Simulation summary

- Sb_5 on TiN(111) whose next N layer is fully replaced by NH, energetically preferred 3D or upright adsorption geometry: r²SCAN+rVV10 (remark: an idealized termination) shortest Sb-Sb bond length in the cluster 2.80 Å, shortest interatomic distance to H in the surface 2.72 Å, qB(cluster) -0.28 e, total Hirshfeld spin moment of the cluster 0.4 Bohr magnetons, binding energy of the cluster to the surface, relative to the free cluster in the same frozen geometry (positive if bound) 1.05 eV
- a 4-atom Sb cluster on Si(111), with one H on each top Si atom, lowest heaped or upright form: r²SCAN+rVV10 shortest Sb-Sb bond length in the cluster 2.82 Å, shortest interatomic distance to H in the surface 3.14 Å, qB(cluster) 0.05 e, total Hirshfeld spin moment of the cluster 0.0 Bohr magnetons, binding energy of the cluster to the surface, relative to the free cluster in the same frozen geometry (positive if bound) 0.37 eV
- a 2-atom Sb cluster on bare GaN(10-10), lowest flat-lying form: r²SCAN+rVV10 shortest Sb-Sb bond length in the cluster 2.93 Å, shortest interatomic distance to N in the surface 2.18 Å, qB(cluster) 0.56 e, total Hirshfeld spin moment of the cluster 0.0 Bohr magnetons, binding energy of the cluster to the surface, relative to the free cluster in the same frozen geometry (positive if bound) 4.11 eV